Calculated properties

Formula  Symmetry  Case  Theory  Filled surface states above valence top [eV]  Tensile surface stress averaged over directions [N/m]
SrRuF₆(1-10) surface  P-1, #2  outermost layer F, subsurface F and F  r2SCAN  0.49  0.7